DFT results

1. OH-terminated amorphous TiO2 (4.1 OH nm⁻²), reaction [C5H6N]* + Ru(tmm)(CO)3 → [C5H6N]Ru(tmm)(CO)2* + CO (Ru(tmm)(CO)3 = tricarbonyl(trimethylenemethane)ruthenium) at a full inhibitor layer of pyridine (bound by pyridine + H* → C5H6N*; 1.4 per nm²), cell footprint 1.46 nm²: HSE06-D3(BJ)//r²SCAN+rVV10 (remark: not checked against measurements; a product has no bond to the surface, and might desorb; one patch of a glass that a learned potential made; other bonds change too; the reference layer relaxed to a lower form) reaction energy before product desorption, relative to the separated reactants 0.94 eV, reaction energy to the fully separated products, referenced to the separated reactants 1.15 eV
2. H transfer from adsorbed NH3 to adsorbed acac, giving Hacac* + NH2*, on Rh(111), Hacac: acetylacetone (enol), acac: acetylacetonate: RPBE//rev-vdW-DF2 (remark: not checked against measurements) ΔE_rxn (species adsorbed separately) 0.36 eV
3. surface reaction Cu(acac)2(ads) + H(ads) → Cu(acac)(ads) + Hacac(ads) on Cu(111), Hacac: acetylacetone (enol), acac: acetylacetonate: rev-vdW-DF2 (remark: this method puts whole depositions too far uphill) ΔE_rxn (species adsorbed separately) -0.14 eV
4. the reaction N2H4* → NH2NH* + H* on Ru(0001) precovered with 0.6 cymene per nm², 1.59 nm² cell, cymene: p-cymene: optB88-vdW//rev-vdW-DF2 (remark: not checked against measurements) ΔE_rxn (species adsorbed separately) -0.73 eV
5. reaction AlCpCl2* → AlCl2* + (Cp)* on Al/Rh-terminated RhAl(110): r²SCAN+rVV10//rev-vdW-DF2 (remark: this method puts whole depositions too far uphill) ΔE_rxn (species adsorbed separately) 0.24 eV
6. surface reaction Al(CH3)3(ads) + MoOCl4(ads) → Al(CH3)3Cl(ads) + MoOCl3(ads) on Mo(321): RPBE//rev-vdW-DF2 (remark: this method puts whole depositions too far uphill) ΔE_rxn (species adsorbed separately) -0.22 eV
7. hydroxylated m-ZrO2(-111) slab carrying 4.5 bridging OH per nm², reaction O-H* + HfCl4 → O-HfCl3* + HCl at a full inhibitor layer of ethanol (bound by EtOH + OH* → C2H5O* + H2O; 4.5 per nm²), less one molecule per cell,, cell footprint 1.33 nm²: ωB97M-V//r²SCAN+rVV10 (remark: not checked against measurements) reaction energy to the fully separated products, referenced to the separated reactants -1.96 eV
8. CH3CH2CH* decomposition to CH3CH2C* + H* on the Si termination of C49-TiSi2(021) in the a < c < b cell setting: RPBE//rev-vdW-DF2 (remark: not checked against measurements) ΔE_rxn (species adsorbed separately) -0.17 eV
9. decomposition of surface-bound H2 to 2 surface-bound hydrogen atoms on the Ir(211) facet: RPBE//rev-vdW-DF2 (remark: not checked against measurements) ΔE_rxn (species adsorbed separately) -1.31 eV
10. non-crystalline Si3N4 with surface concentrations [NH2] = 4.3 nm⁻² and [NH] = 4.3 nm⁻², etch step (*N)2(*NH)Si(NH2) + HF(g) → (*N)2SiF(NH2)···*NH2 (HF adding across the Si-N back bond (to *NH)), at the Si that starts bonded to N at 1.71, N at 1.71, N at 1.81 and N at 1.85 Å, 1.16 nm² cell: HSE06-D3(BJ)//r²SCAN+rVV10 (remark: not checked against measurements; its edge-sharing tetrahedra may be unusually reactive; one patch of a glass that a learned potential made; one site of one small amorphous model; other bonds change too; the surface is metastable, as it has a lower form) reaction energy ΔEr (product relative to isolated reactants) -2.67 eV
11. dissociation step *cyclo[CH(SiH)CHCHCHCH] → *C5H5 + *SiH on MoSi2(10-11) (hexagonal, Si-terminated): optB88-vdW//rev-vdW-DF2 (remark: not checked against measurements) ΔE_rxn (species adsorbed separately) 0.32 eV
12. hydroxylated α-cristobalite SiO2(101) with 4.9 single silanols per nm², etch step (*O)3Si(CH3) + F(g) → (*O)3Si(CH2•) + HF(g) (F• taking H), simulation cell with a 1.63 nm² cross-section parallel to the surface: RPBE//r²SCAN+rVV10 (remark: not checked against measurements) energy of the separated products relative to the separated reactants -1.49 eV, reaction energy from the separated reactants to the adsorbed products, before desorption -1.78 eV, E_des of the gaseous product 0.30 eV